Computed values

| compound | space group | case | theory | remark | ionization potential [eV] |
|---|---|---|---|---|---|
| Zn₅SSe₃Te(112̄0) surface | R3m, no. 160 | 4.0 Å thick | GAM | - | 5.74 |
| Fr₃IrF₆(110) surface | Fm3̄m, no. 225 | 6.8 Å thick | r2SCAN+D3(BJ) | doubtful: the cells may differ in a second way, such as a distortion that only some of them made, so their differences needn't come from the stated change | 3.43 |
| W₃S₄Te₂ | Cm, no. 8 | isolated sheet, N = 2 layers | HSE06+D3(BJ) | doubtful | 3.80 |
| Mg₂MnCl₆ | - | S-for-Cl substitution (next to 1 Mg and 2 Mn) in a sheet, 1 of 18 replaced | DFT (LDA) | doubtful | 6.06 |
| Ti5Se4 | I4/m | (001) surface, 3.4 Å film | BEEF-vdW | - | 4.01 |
| CrPS₄ | C2/m, no. 12 | isolated sheet, N = 2 layers | r2SCAN+rVV10 | - | 6.10 |
| BiSeBr | P3m1, no. 156 | isolated sheet, thickness 1 layer | DFT (LDA) | doubtful | 6.28 |
| RuSe₂ | C2/m, no. 12 | isolated sheet, thickness 1 layer | DFT (LDA) | - | 5.03 |
| Sr₂In₂O₅(100) surface | C2/m, no. 12 | 14.4 Å thick | r2SCAN+rVV10 | - | 4.17 |
| YBiO₂I₂ | - | isolated sheet | rMS-RPBEl | doubtful | 6.22 |
| Mg₂SSe(100) surface | Pmmn, no. 59 | 9.4 Å thick | DFT-r2SCAN | - | 5.11 |
| PbBiO₂F(010) surface | P2₁/m, no. 11 | 7.7 Å thick | DFT-HSE06 | - | 5.62 |